First-principles data

| Compound | Symmetry | Case | Functional | Remark | Atomic volume [A^3/atom] |
|---|---|---|---|---|---|
| TiPd2NiSi4 | Pm | - | MACE-MPA-0 (machine-learned potential) | - | 14.3 |
| InGaAl2O6 | R3 | -1.2% biaxial strain in the (0001) plane | MACE-MPA-0 (machine-learned potential) | - | 9.8 |
| ordered WSe<sub>0.25</sub>Te<sub>1.75</sub> | Pm | (001)-plane biaxial strain: -3% | DFT-LDA | - | 23.3 |
| MnCu<sub>3</sub> | Pm-3m | - | DFT-LDA | not the ground state | 11.4 |